Calculated properties

compound; symmetry; functional; density of states at the Fermi level [per eV per atom]
orthorhombic RbAgPdF5; #74; DFT (r2SCAN); 0.23
orthorhombic Y3Ti2Al9; #71; DFT (r2SCAN); 0.36